Simulation summary

the reaction Rh(cyclo[C(CHCH3)CHCHCHCH])(chd)* → Rh(chd)* + cyclo[C(CHCH3)CHCHCHCH]* on Rh(111), chd: 1,3-cyclohexadiene
functional: rev-vdW-DF2
d_TS(Rh-C), breaking bond: 3.06 Å
modulus of the imaginary harmonic frequency of the transition structure on a rigid slab: 80 cm⁻¹
total net Bader charge of the adsorbed species in the TS geometry: -0.18 e
ΔZPE‡ (forward): -0.02 eV

elementary step RhCl(CO)(ads) → RhCl(ads) + CO(ads) on MnP-structured RhSi(011) (cell axes b < a < c) terminated by Si, at Si precoverage of 15.2 nm⁻², periodic surface cell of 1.58 square nanometres
functional: rev-vdW-DF2
remark: the barrier may be too high, as the path starts above the reactants' lowest state
d_TS(Rh-C), breaking bond: 2.60 Å
modulus of the imaginary harmonic frequency of the transition structure on a rigid slab: 84 cm⁻¹
total net Bader charge of the adsorbed species in the TS geometry: -1.68 e
ΔZPE‡ (forward): -0.04 eV